Relaxed structures from a DFT study of cyclo[CCHCHCHCCHCHCH] adsorbed on Rh(100)

They can include metastable forms and reference structures, such as a clean host or a free molecule. Learned potentials proposed many of the starting structures, and made any amorphous part.

A slab (C8H6Rh80), relaxed in rev-vdW-DF2 with the first 48 atoms held:
94
Lattice="10.7803 0 0 0 10.7803 0 0 0 22.5" pbc="T T F"
Rh 0 0 6
Rh 2.695 0 6
Rh 5.39 0 6
Rh 8.085 0 6
Rh 0 2.695 6
Rh 2.695 2.695 6
Rh 5.39 2.695 6
Rh 8.085 2.695 6
Rh 0 5.39 6
Rh 2.695 5.39 6
Rh 5.39 5.39 6
Rh 8.085 5.39 6
Rh 0 8.085 6
Rh 2.695 8.085 6
Rh 5.39 8.085 6
Rh 8.085 8.085 6
Rh 1.347 1.347 7.906
Rh 4.043 1.347 7.906
Rh 6.738 1.347 7.906
Rh 9.433 1.347 7.906
Rh 1.347 4.043 7.906
Rh 4.043 4.043 7.906
Rh 6.738 4.043 7.906
Rh 9.433 4.043 7.906
Rh 1.347 6.738 7.906
Rh 4.043 6.738 7.906
Rh 6.738 6.738 7.906
Rh 9.433 6.738 7.906
Rh 1.347 9.433 7.906
Rh 4.043 9.433 7.906
Rh 6.738 9.433 7.906
Rh 9.433 9.433 7.906
Rh 0 0 9.811
Rh 2.695 0 9.811
Rh 5.39 0 9.811
Rh 8.085 0 9.811
Rh 0 2.695 9.811
Rh 2.695 2.695 9.811
Rh 5.39 2.695 9.811
Rh 8.085 2.695 9.811
Rh 0 5.39 9.811
Rh 2.695 5.39 9.811
Rh 5.39 5.39 9.811
Rh 8.085 5.39 9.811
Rh 0 8.085 9.811
Rh 2.695 8.085 9.811
Rh 5.39 8.085 9.811
Rh 8.085 8.085 9.811
Rh 4.056 1.345 11.742
Rh 1.354 1.355 11.723
Rh 6.731 1.353 11.743
Rh 9.425 1.36 11.731
Rh 4.022 4.009 11.71
Rh 6.759 4.03 11.708
Rh 9.444 4.049 11.742
Rh 1.336 6.731 11.741
Rh 4.022 6.75 11.708
Rh 6.759 6.771 11.71
Rh 1.355 9.42 11.732
Rh 4.05 9.427 11.743
Rh 6.725 9.435 11.742
Rh 9.426 9.425 11.723
Rh 1.365 4.064 11.758
Rh 9.416 6.716 11.758
Rh 0 0 13.548
Rh 2.693 0 13.549
Rh 8.087 0 13.549
Rh 5.391 5.39 13.482
Rh 5.39 0 13.57
Rh 0.007 2.693 13.552
Rh 2.674 2.664 13.556
Rh 8.108 2.678 13.564
Rh 0 5.39 13.578
Rh 2.672 8.103 13.564
Rh 8.106 8.116 13.556
Rh 10.773 8.087 13.552
Rh 5.399 2.694 13.71
Rh 2.722 5.395 13.747
Rh 8.06 5.385 13.747
Rh 5.381 8.087 13.71
C 4.2 4.932 15.053
C 6.582 5.848 15.053
C 4.686 3.631 15.517
C 6.095 7.149 15.516
C 6.129 3.449 15.649
C 7.053 4.608 15.612
C 3.729 6.172 15.612
C 4.653 7.332 15.649
H 4.035 2.981 16.117
H 6.747 7.799 16.116
H 6.459 2.602 16.26
H 4.323 8.178 16.26
H 7.825 4.612 16.393
H 2.957 6.168 16.393

A slab (C8H6Rh80), relaxed in rev-vdW-DF2 with the first 48 atoms held:
94
Lattice="10.7803 0 0 0 10.7803 0 0 0 22.5" pbc="T T F"
Rh 0 0 6
Rh 2.695 0 6
Rh 5.39 0 6
Rh 8.085 0 6
Rh 0 2.695 6
Rh 2.695 2.695 6
Rh 5.39 2.695 6
Rh 8.085 2.695 6
Rh 0 5.39 6
Rh 2.695 5.39 6
Rh 5.39 5.39 6
Rh 8.085 5.39 6
Rh 0 8.085 6
Rh 2.695 8.085 6
Rh 5.39 8.085 6
Rh 8.085 8.085 6
Rh 1.347 1.347 7.906
Rh 4.043 1.347 7.906
Rh 6.738 1.347 7.906
Rh 9.433 1.347 7.906
Rh 1.347 4.043 7.906
Rh 4.043 4.043 7.906
Rh 6.738 4.043 7.906
Rh 9.433 4.043 7.906
Rh 1.347 6.738 7.906
Rh 4.043 6.738 7.906
Rh 6.738 6.738 7.906
Rh 9.433 6.738 7.906
Rh 1.347 9.433 7.906
Rh 4.043 9.433 7.906
Rh 6.738 9.433 7.906
Rh 9.433 9.433 7.906
Rh 0 0 9.811
Rh 2.695 0 9.811
Rh 5.39 0 9.811
Rh 8.085 0 9.811
Rh 0 2.695 9.811
Rh 2.695 2.695 9.811
Rh 5.39 2.695 9.811
Rh 8.085 2.695 9.811
Rh 0 5.39 9.811
Rh 2.695 5.39 9.811
Rh 5.39 5.39 9.811
Rh 8.085 5.39 9.811
Rh 0 8.085 9.811
Rh 2.695 8.085 9.811
Rh 5.39 8.085 9.811
Rh 8.085 8.085 9.811
Rh 1.34 1.345 11.729
Rh 6.743 1.341 11.727
Rh 9.428 1.338 11.74
Rh 4.033 1.353 11.719
Rh 1.343 4.046 11.719
Rh 4.034 4.045 11.714
Rh 6.746 4.04 11.713
Rh 9.437 4.04 11.719
Rh 1.352 6.747 11.74
Rh 4.037 6.744 11.727
Rh 6.747 6.732 11.719
Rh 9.44 6.74 11.729
Rh 4.048 9.433 11.738
Rh 6.733 9.433 11.738
Rh 1.357 9.43 11.754
Rh 9.423 9.435 11.754
Rh 2.68 2.706 13.543
Rh 5.387 2.736 13.522
Rh 8.088 2.7 13.549
Rh 5.393 5.35 13.522
Rh 2.693 5.385 13.549
Rh 8.1 5.379 13.543
Rh 0.007 0.007 13.562
Rh 10.776 2.694 13.55
Rh 0.004 5.391 13.55
Rh 2.724 8.089 13.647
Rh 10.773 8.079 13.562
Rh 8.056 10.777 13.647
Rh 2.663 0.015 13.664
Rh 5.346 0.057 13.673
Rh 5.434 8.028 13.674
Rh 8.118 8.07 13.664
C 6.84 8.635 15.125
C 3.942 10.232 15.124
C 3.594 8.862 15.528
C 7.187 10.005 15.528
C 4.843 0.429 15.707
C 5.938 7.658 15.707
C 6.268 0.305 15.807
C 4.513 7.781 15.806
H 4.441 1.409 15.99
H 6.34 6.678 15.991
H 2.658 8.804 16.109
H 8.123 10.063 16.11
H 6.76 1.211 16.179
H 4.021 6.875 16.179
